DFT results

## Sb_Ge at the a-Ti₀.₅₀Ge₀.₅₀/Ge contact (sample 1, plane 1, site 3, neighbours: 2 Ti, 3 Ge)
r2SCAN (VASP, relaxed) results
ΔE_seg (bulk reference): -0.777 eV
electron SBH shift: -0.153 eV
ΔV (doped − undoped): 7.36 Å³

## oxygen on Mo(110), after 300 L of O2 at 600 K
PET-MAD (a learned potential) results
differential O adsorption energy at the final coverage: -4.18 eV
average adsorption energy per O atom: -4.62 eV

## Σ9(114) molybdenum grain boundary with carbon in interstice 1 and oxygen substituted at the spacious site
r2SCAN meta-GGA results
E_seg per defect: -1.06 eV
grain boundary energy: 0.506 J/m^2
excess volume ΔV/A: 1.29 Å
specific grain boundary resistance: 1.356 fΩ m²

## Σ = 3 (112) boundary in molybdenum with carbon occupying interstice 2 and the host atom removed from the crowded site (2-fold cell)
r2SCAN (our DFT code, on a learned potential's structure, mesh ang: 32) results
E_seg per defect: -1.25 eV

## (10-13) grain boundary in Ru, second form, with O in hole 1 and O in hole 3
PET-MAD (a learned potential) results
E_seg per defect: -1.79 eV
grain boundary energy: -1.66 J/m^2
excess volume ΔV/A: 0.795 Å

## B_Si at the a-Zr₀.₅₀Si₀.₅₀/Si contact (sample 2, plane 2, site 2, neighbours: 1 Zr, 4 Si)
PET-MAD (a learned potential, unrelaxed) results
ΔE_seg (bulk reference): 0.0674 eV

## Si(III)–NH–Ge migration path of Ge at the Si(110)–SiO₂ boundary (structure C, bridging O replaced by NH and Si(IV) by Ge, across site 3, Si–O–Si = 130°, -6.0% strain)
HSE06 (VASP, on relaxed structures) results
formation energy with respect to the atom in crystalline silicon: 4.70 eV
E_final − E_initial for the jump: -1.64 eV

## a (10-11) grain boundary in Ru
r2SCAN (CP2K, on a learned potential's structure) results
specific grain boundary resistance: 0.271 fΩ m²

## S-doped Mo Σ3(111) grain boundary (interstitial site 2)
PET-MAD (a learned potential) results
E_seg per defect: -1.88 eV
grain boundary energy: 0.0479 J/m^2
excess volume ΔV/A: 0.719 Å

## B for Si in plane 2 (site 1, with 4 Si as neighbours) at a contact of amorphous Ti0.50Si0.50 on Si, sample 23
a tunnelling model on r2SCAN (VASP, relaxed) results
log base 10 of the area-specific contact resistance in Ω cm²: -9.09

## Ga_Si defect coordinated to 2 Ge and 2 Si at site 1 in plane 4 of Si₀.₅Ge₀.₅/a-Ti₀.₆₂(Si,Ge)0.38 junction sample 1
r2SCAN (VASP, relaxed) results
ΔE_seg (bulk reference): -0.111 eV
electron SBH shift: 0.649 eV
ΔV (doped − undoped): 1.32 Å³

## reaction in which AlCl inserts into the bond between H₃Si and SiH₃
r2SCAN (Psi4) results
ΔE‡_ins: 102.95 kJ/mol
Δ_rE: -81.41 kJ/mol
ΔE_ST of the inserting species: 251.23 kJ/mol

## O on Pt(111) under +2% strain
BEEF-vdW (Quantum ESPRESSO, free layers: 2, layers: 5) results
oxygen adsorption energy (θ = 1/4 ML): -1.23 eV
differential O adsorption energy from 1/4 to 1/2 ML: -0.767 eV
work function change at 1/4 ML: 0.26 eV
ν_⊥(O) at 1/4 ML: 402 cm^-1

## oxygen on the (111) face of thorium
r2SCAN (VASP, free layers: 2, k points: 12, layers: 4, spin orbit: False) results
oxygen adsorption energy (θ = 1/4 ML): -5.58 eV
differential O adsorption energy from 1/4 to 1/2 ML: -5.53 eV
E_ads(O) from 1/2 to 1 ML: -5.54 eV
work function change at 1/4 ML: -0.04 eV
ν_⊥(O) at 1/4 ML: 363 cm^-1

## As migration along O-Si⁴⁺-S (S substituting for O) at the Si(110)/SiO₂ interface under -5.0% strain (model E, site 20, Si-O-Si angles 148° and 132°)
PET-MAD (a learned potential) results
formation energy with respect to the atom in crystalline silicon: 5.01 eV
E_final − E_initial for the jump: -1.03 eV

## oxygen on the (110) face of tantalum
r2SCAN (our DFT code, free layers: 2, k points: 12, layers: 4, vacuum ang: 18) results
oxygen adsorption energy (θ = 1/4 ML): -5.29 eV
work function change at 1/4 ML: -0.44 eV

## Ge hopping along Si³⁺-Si³⁺-O at a Si(110)/SiO2 interface, model H (entry 10: Si-Si 2.32 Å, Si-O-Si 122°) at +4.0% strain
r2SCAN (CP2K, on a learned potential's structure, mesh: 2, spin orbit: False) results
formation energy with respect to the atom in crystalline silicon: 2.91 eV
E_final − E_initial for the jump: 0.310 eV

## P substituting for Ge in the amorphous layer at the Ti₀.₅₀(Si,Ge)0.50/Si₀.₅Ge₀.₅ interface (site 3, coordinated by 4 Ti, 2 Ge and 1 Si, sample 4)
a tunnelling model on r2SCAN (our DFT code, unrelaxed) results
log base 10 of the area-specific contact resistance in Ω cm²: -9.06

## amorphous Ti₀.₅₀Si₀.₅₀ contact on Si (sample 6) with S in place of the Si atom at site 1 in the film (adjacent to 2 Ti and 4 Si)
a tunnelling model on r2SCAN (VASP, relaxed) results
log base 10 of the area-specific contact resistance in Ω cm²: -9.35

## Si jump along the Ge–O–Si(II) linkage at the +2.0%-strained Si(001)–SiO₂ interface (Ge on the other Si(II) site, model A, crossing no. 10, Si–O–Si angle of 139°)
r2SCAN (VASP, on a learned potential's structure, mesh: 2, spin orbit: False) results
E_final − E_initial for the jump: 0.917 eV
E_m: 2.15 eV

## the insertion of SiHCl into H3Si-NH2
MP2 (PySCF) results
dissociation energy of the complex back to reactants: 91.21 kJ/mol
ΔE‡_ins: -27.46 kJ/mol
Δ_rE: -209.44 kJ/mol

## atom of indium inserted among 2 Ti and 7 Si neighbours in a void of the amorphous Ti₀.₅₀Si₀.₅₀ contact film on Si (sample no. 25, site no. 2)
r2SCAN meta-GGA results
ΔV (doped − undoped): 15.3 Å³
residual ΔE after dopant removal: 0.052 eV
unrecovered volume change after removing the dopant (magnitude): 1.1 Å³

## elementary diffusion step of C along Si(IV)–O–Si(IV) unit no. 22 (bridging angle 131°) of the amorphous SiO₂ network, model C
PET-MAD (a learned potential) results
formation energy with respect to the atom in crystalline silicon: 4.11 eV
E_m: 0.365 eV

## arsenic dopant occupying germanium site 4 in atomic plane 1, surrounded by 2 Ti, 1 Ge and 2 Si atoms, in sample 4 of the interface between Si₀.₅Ge₀.₅ and amorphous Ti₀.₃₃(Si,Ge)0.67
r2SCAN (VASP, relaxed) results
ΔE_seg (bulk reference): -0.956 eV
electron SBH shift: -0.154 eV
ΔV (doped − undoped): -0.0519 Å³

## a Σ13(510) grain boundary in Cu with C in hole 1 and O for its roomy atom and its tight atom taken out
r2SCAN meta-GGA results
E_seg per defect: -0.82 eV
excess volume ΔV/A: 1.05 Å
specific grain boundary resistance: 0.4851 fΩ m²

## oxygen adlayer on a Rh(111) slab at -2.5% strain with the second metal layer replaced by Ir
PET-MAD (a learned potential) results
oxygen adsorption energy (θ = 1/4 ML): -2.72 eV
differential O adsorption energy from 1/4 to 1/2 ML: -2.33 eV
E_ads(O) from 1/2 to 1 ML: -0.96 eV
ν_⊥(O) at 1/4 ML: 522 cm^-1

## Ge hopping along O-Mg(for Si⁴⁺)-O at a Si(111)/SiO2 interface, model A (around 8: Si-O-Si 131° and 117°)
PET-MAD (a learned potential) results
formation energy with respect to the atom in crystalline silicon: -0.43 eV
E_m: 0.471 eV

## O/Nb(110) system after a total O₂ exposure of 3 L at T = 350 K
kinetic Monte Carlo on r2SCAN (our DFT code) results
atomic oxygen coverage Θ: 0.091 ML

## Al hopping along O-Si⁴⁺-O in amorphous SiO2, model A (around 79: Si-O-Si 137° and 138°) at -4.0% strain
HSE06 hybrid DFT results
E_final − E_initial for the jump: 0.115 eV
E_m: 1.61 eV

## As for Si in the film (site 5, with 7 Ti and 1 Si as neighbours) at a contact of amorphous Ti0.50Si0.50 on Si, sample 4
r2SCAN meta-GGA results
ΔV (doped − undoped): 0.0253 Å³
residual ΔE after dopant removal: 0.00061 eV
unrecovered volume change after removing the dopant (magnitude): 0.053 Å³

## O adlayer on a monolayer Ru film on the Ir(111) substrate
the mean of r2SCAN and BEEF-vdW results
oxygen adsorption energy (θ = 1/4 ML): -2.89 eV
differential O adsorption energy from 1/4 to 1/2 ML: -2.31 eV
E_ads(O) from 1/2 to 1 ML: -1.78 eV
work function change at 1/4 ML: 0.17 eV
ν_⊥(O) at 1/4 ML: 480 cm^-1
energy of surface–subsurface layer interchange in the presence of chemisorbed O: 0.19 eV per atom

## oxygen on the Ir(111)-supported Pt monolayer following 3 L O₂ exposure at 350 K
kinetic Monte Carlo on PET-MAD (a learned potential) results
atomic oxygen coverage Θ: 0.46 ML